Computed values

We ran r2SCAN ΔSCF on r2SCAN+rVV10 geometries on a C atom (bonded to 2 H, N and C) of intact adsorbed (3-aminopropyl)triethoxysilane on Ru(0001) with one fcc-bound H atom per top-layer Ru atom (adsorbed at an areal density of 0.63/nm²) (remark: not checked against measurements; at best metastable, as a reacted form is lower) and found that its core-level C 1s binding-energy shift (relative to C bonded to 2 H, N and C in gaseous APTES, after adding the adsorbate-free surface's work function) is -0.40 eV, its initial-state part of the C 1s shift (relative to C bonded to 2 H, N and C in gaseous APTES, after adding the adsorbate-free surface's work function) is 1.50 eV and its final-state (screening) part of the C 1s shift (relative to C bonded to 2 H, N and C in gaseous APTES, after adding the adsorbate-free surface's work function) is -1.90 eV.
We ran hybrid DFT (HSE06) on the Be–vacancy pair moving on the La sublattice in hexagonal La2O3 (P-3m1, trigonal) (path: the lowest for long-range travel within one plane, charge -4) (remark: the pair may not be bound; a rival form or path lies close; not checked against measurements) and found that its volume of migration, defined as +∂E_m/∂p is 13.0 Å3, its dE_m/dε for in-plane biaxial strain, (001) plane (ε > 0 in tension) is -168 meV/%, its min. dE_m/dε over orientations (uniaxial stress ∥ [100], tensile ε > 0) is -153 meV/% and its maximum strain derivative of the migration barrier over orientations, uniaxial stress along [100] (tensile strain positive) is 141 meV/%.
When Pt diffusing by the vacancy mechanism in RuSi (Pm-3m, cubic) (replacing ruthenium, with a ruthenium-site vacancy as its partner) is calculated with RPBE on r2SCAN geometries (remark: not checked against measurements; an upper bound; activation energies built on it missed their lab check), the activation energy for migration in three dimensions is 3.65 eV and the E_saddle,max (solute hops) − E_min (solute–vacancy pair) is 2.59 eV.
When the reaction TiCpCl3* → TiCl3* + (Cp)* on Al-terminated Al3Ti(110) precovered with 2.9 CH3CH(CH2)CH3 per nm² (simulation cell of 1.4 nm² in the surface plane) is calculated with rev-vdW-DF2 (remark: the barrier may be too high, as the path starts above the reactants' lowest state; the layer rearranges into a higher form than its reference, and a lower one may exist; the search may have missed a lower arrangement of the layer), the d(Ti–C) at the transition state for the bond being cleaved is 2.96 Å, the TS imaginary mode frequency with a frozen slab (absolute value) is 51 cm⁻¹ and the zero-point vibrational energy correction to the forward reaction barrier is -0.07 eV.